DFT results

Calculations on MgBeZn2S4 [R3m] with DFT-PBEsol yield an enthalpy of formation of -1.0 eV atom⁻¹.
Calculations on Ba2NH [P-3m1] with DFT-PBEsol yield an enthalpy of formation of -0.6 eV atom⁻¹.
Calculations on trigonal RhRbTe2 [P-3m1] with LAK (remark: doubtful: it includes the strain energy of another functional's geometry) yield an enthalpy of formation of -0.7 eV atom⁻¹.
Calculations on tetragonal Cu8Cr [I4/mmm] with DFT-HSE06 yield an enthalpy of formation of 0.0 eV atom⁻¹.
With DFT-HSE06, we obtain for Au3PSe4 [I-42m] an enthalpy of formation of 0.0 eV atom⁻¹.
With DFT (LDA), we obtain for triclinic CuC2NH2I [P-1] (remark: doubtful: it includes the strain energy of another functional's geometry) an enthalpy of formation of -0.2 eV atom⁻¹.
Calculations on trigonal Mg4Hg2S3Se3 [P3m1] with DFT-r2SCAN yield an enthalpy of formation of -1.1 eV atom⁻¹.
With DFT-PBEsol, we obtain for orthorhombic Ta3TiSi2 [Fmm2] an enthalpy of formation of -0.7 eV atom⁻¹.
Calculations on Ba3Fe2PbO9 [P-3m1] with vdW-DF2 (remark: not the ground state; doubtful: it includes the strain energy of another functional's geometry) yield an enthalpy of formation of -2.2 eV atom⁻¹.
With SCAN, we obtain for trigonal Al3PAs2 [P3m1] (remark: doubtful: it includes the strain energy of another functional's geometry) an enthalpy of formation of -0.7 eV atom⁻¹.
With DFT-r2SCAN, we obtain for orthorhombic Ag3Mo [Pmmm] an enthalpy of formation of 0.5 eV atom⁻¹.
With DFT-PBEsol, we obtain for In7AlAs8 [R3m] an enthalpy of formation of -0.2 eV atom⁻¹.
Calculations on RbMg4SbBi2 [P4/mmm] with r²SCAN+D3(BJ)-ATM yield an enthalpy of formation of -0.5 eV atom⁻¹.
With DFT-r2SCAN, we obtain for rhombohedral PbInTe [R-3m] (remark: doubtful: it includes the strain energy of another functional's geometry) an enthalpy of formation of -0.2 eV atom⁻¹.
Calculations on tetragonal GaY2Sb4 [P-4m2] with DFT-r2SCAN yield an enthalpy of formation of -0.7 eV atom⁻¹.
Calculations on tetragonal ordered Sc0.5Al0.5N [P4/nmm] with DFT-r2SCAN yield an enthalpy of formation of -1.7 eV atom⁻¹.
With DFT-HSE06, we obtain for rhombohedral In2B3P4As [R3m] an enthalpy of formation of 0.1 eV atom⁻¹.
Measurements on Al3Ta2 (phase not stated) find a formation enthalpy of -94.6 kJ/mol (298 K, Knudsen effusion mass spectrometry). With DFT (LDA), we obtain for orthorhombic Al3Ta2 [Fdd2] (remark: doubtful: it includes the strain energy of another functional's geometry) an enthalpy of formation of -0.2 eV atom⁻¹.
With rVV10, we obtain for trigonal Ga2Tl2STe3 [P3m1] an enthalpy of formation of -0.2 eV atom⁻¹.
Calculations on tetragonal Hg2CuBS4 [I-4] with DFT (LDA) yield an enthalpy of formation of -0.4 eV atom⁻¹.
With DFT-HSE06, we obtain for tetragonal ZnRuY2 [P4/mmm] an enthalpy of formation of -0.5 eV atom⁻¹.
Calculations on tetragonal In4SbPBi2 [I-4] with DFT-r2SCAN yield an enthalpy of formation of -0.2 eV atom⁻¹.
With DFT (LDA), we obtain for SnGeS4 [I-4] (remark: doubtful: it relaxed to a cell whose proportions differ from the given one's by over 8%) an enthalpy of formation of -0.4 eV atom⁻¹.
Calculations on monoclinic ordered GeTe1.5Se0.5 [Cm] with HSE06+D3(BJ) yield an enthalpy of formation of 0.0 eV atom⁻¹.